First-principles data

1. surface step SiH2OC(CH3)(CHC(CH3)(O))* → acac* + SiH2* on the Co/Si-terminated CoSi(100) surface, acac: acetylacetonate: r²SCAN+rVV10//rev-vdW-DF2 (remark: not checked against measurements; the slab's lower magnetic state isn't used) ΔE_rxn (species adsorbed separately) 0.54 eV
2. reaction Al(CH3)2(Cp)* → Al(CH3)2* + (Cp)* on Al-terminated RuAl(100): rev-vdW-DF2 (remark: this method puts whole depositions too far uphill) ΔE_rxn (species adsorbed separately) 0.15 eV
3. NbI5* + H* -> NbI4* + HI* step on the Si-terminated NbSi2(10-12) slab: RPBE//rev-vdW-DF2 (remark: this method puts whole depositions too far uphill; the surface itself rearranges) ΔE_rxn (species adsorbed separately) 0.38 eV
4. the reaction CHC* → C2* + H* on Ru(0001) precovered with 5.9 N per nm², 1.02 nm² cell: rev-vdW-DF2 (remark: not checked against measurements; the layer rearranges into a higher form than its reference, and a lower one may exist) ΔE_rxn (species adsorbed separately) 0.68 eV
5. the reaction CH3N(CH3)CHCN(CH3)CH3* + O* → CH3N(CH2)CHCN(CH3)CH3* + OH* on Co(0001): optB88-vdW//rev-vdW-DF2 (remark: not checked against measurements) ΔE_rxn (species adsorbed separately) 0.28 eV
6. elementary step CHNH* + * → CH* + NH* on Ir(111): RPBE//rev-vdW-DF2 (remark: not checked against measurements) ΔE_rxn (species adsorbed separately) -0.49 eV
7. step with initial state cyclo[C(CC)CHCHCHCH]* and final state CHCHCHCHCCC* on Mo (110): optB88-vdW//rev-vdW-DF2 (remark: not checked against measurements) ΔE_rxn (species adsorbed separately) -0.09 eV
8. amorphous SiO2 with 4.1 OH/nm², reaction O-[C6H15Si]* + HfCp(NMe2)3 → O-Hf(C5H5)(NMe2)2* + [C6H15Si]NMe2 (HfCp(NMe2)3 = (cyclopentadienyl)tris(dimethylamido)hafnium) at a full inhibitor layer of butyl(dimethylamino)dimethylsilane (bound by SiMe2(nBu)(NMe2) + H* → SiC6H15* + C2H7N; 2.1 per nm²), less one molecule per cell,, surface cell area 1.45 nm²: ωB97M-V//r²SCAN+rVV10 (remark: not checked against measurements; one patch of a glass that a learned potential made; the slab has a lower form) energy of the adsorbed products relative to the separated reactants -0.33 eV